* C (Fd-3m), Ce on C's site, charge +2: HSE06 (partly with r²SCAN force constants) + T-matrix (remark: not checked against measurements; from a small supercell, whose images affect the defect strongly) resonance frequency for phonon scattering 5.3 THz
* 3C-SiC (F-43m), Al on C's site, charge +1, 2 unpaired electrons: PBEsol (partly with r²SCAN force constants) + T-matrix (remark: not checked against measurements; the defect's scattering is probably a little low; a weak resonance can come from the cell's size; leaves out scattering by the defect's spin or reorientation; rough, as its electronic state depends on the k-points; sensitive to a small gap between the defect's levels) resonance frequency for phonon scattering 4.3 THz
* wurtzite AlN (P63mc), interstitial B, charge +1: HSE06 (partly with r²SCAN force constants) + T-matrix (remark: not checked against measurements; the defect's scattering is probably a little low; a weak resonance can come from the cell's size) resonance frequency for phonon scattering 5.3 THz
* GaAs, point defect Fe(i), neutral charge state, spin magnetic moment 2 μB: HSE06 (partly with r²SCAN force constants) + T-matrix (remark: not checked against measurements; leaves out scattering by the defect's spin or reorientation) resonance frequency for phonon scattering 3.6 THz
* Si, point defect Co(Si), charge state +1: HSE06 (partly with r²SCAN force constants) + T-matrix (remark: not checked against measurements; from a small supercell, whose images affect the defect strongly) resonance frequency for phonon scattering 3.0 THz
* zincblende BP, point defect In(B), charge state q = 0: PBEsol (partly with r²SCAN force constants) + T-matrix (remark: not checked against measurements; from a small supercell, whose images affect the defect strongly) resonance frequency for phonon scattering 3.3 THz
* ZnInGaO4 (R3m), Zr on In's site, ordered model, charge +1: HSE06 (partly with r²SCAN force constants) + T-matrix (remark: not checked against measurements; the defect's scattering is probably a little low; a weak resonance can come from the cell's size; the change in the bonds probably reaches beyond the atoms calculated; the real, disordered material conducts heat much less well) resonance frequency for phonon scattering 1.7 THz